DFT results

## amorphous InGaZnO4 of low density (5.53 g/cm³), Ga atom (bonded to 4 O at 1.79 to 1.85 Å), defect-free, quenched sample 1
HSE06 on r²SCAN geometries results
remark: such values missed their lab check; a learned potential made the glass
NQCC C_Q for Ga-71: -11.0 MHz

## reaction Cu(hfac)2* → Cu(hfac)* + hfac* on Al-terminated θ-CuAl2(001) precovered with 1.1 hfac per nm², 1.83 nm² cell, hfac: hexafluoroacetylacetonate
rev-vdW-DF2 results
remark: this method missed its lab check on clean surfaces' barriers; the surface itself rearranges; the layer rearranges into a higher form than its reference, and a lower one may exist; only an estimate, as no saddle converged
activation energy from the adsorbed reactant: 0.06 eV

## unmodified gold (111), ordered monolayer of the carboxylic acid C9H18O2 (R-COOH → RCOO* + ½ H2, R = octyl), 2-molecule cell, 5.49 molecules/nm²
r²SCAN+rVV10 on rev-vdW-DF2 geometries results
remark: this kind of calculation missed its lab check; such changes were mostly too negative; without the herringbone reconstruction
work function shift relative to the uncoated surface: -0.87 eV

## non-crystalline In–Ga–Zn oxide with [In]:[Ga]:[Zn] = 10:1:1, O atom (bonded to 4 In; 3.55 Å from the defect) at interstitial H (charge +1; as a hydroxyl; nearest metals Zn at 2.4 Å, In at 2.6 Å, Ga at 2.6 Å, In at 2.7 Å and In at 2.8 Å)
LAK on r²SCAN geometries results
remark: such values missed their lab check; a learned potential made the glass
¹⁷O C_Q: -2.69 MHz

## an O dangling bond (backed by one Si) near the interface of SiO2 on Si0.75Ge0.25(001) strained to Si, 5.4 Å into the amorphous SiO2 from interface 1
HSE results
remark: one site in one model; one charge is only metastable; a charge may be bound only by the small cell; has a partly filled orbital; this method missed its lab check
defect transition level (0/-1) above EV of Si0.75Ge0.25: -0.41 eV
conduction band minimum of Si0.75Ge0.25 minus the (0/-1) charge transition level: 1.32 eV
(0/-1) charge transition level above the a-SiO2 VBM: 3.65 eV
EC − Et (0/-1, a-SiO2): 3.82 eV

## 2H-AlN, O-O pair (O_N–O_N), charge -2, atom: O with 3 Al at 1.72 to 1.84 Å, part of the defect
r²SCAN results
remark: leaves out electrons in basins with no nucleus
O Bader charge q (ground state): -1.70 e

## two-atom system of uncharged K and Sc in free space, most stable electronic state found
scalar-relativistic r²SCAN results
energy spacing of the two most stable electronic configurations identified at an interatomic distance of 1.3 Å: 0.01 eV
energy spacing of the two most stable electronic configurations identified at an interatomic distance of 1.4 Å: 0.09 eV
energy spacing of the two most stable electronic configurations identified at an interatomic distance of 1.5 Å: 0.14 eV
energy spacing of the two most stable electronic configurations identified at an interatomic distance of 1.6 Å: 0.19 eV
energy spacing of the two most stable electronic configurations identified at an interatomic distance of 1.8 Å: 0.29 eV
energy spacing of the two most stable electronic configurations identified at an interatomic distance of 2 Å: 0.42 eV

## CrB-type NiB, r2SCAN-optimized geometry with lattice parameters a < c < b
PBEsol + Boltzmann transport with a constant mean free path results
remark: the same calculation in r2SCAN missed its lab check
Hall carrier density at 295 K from the absolute value of the average Hall coefficient: 3.93 ×10²² cm⁻³
Hall mobility at 295 K normalized to a 1 nm mean free path: 1.44 cm2/V·s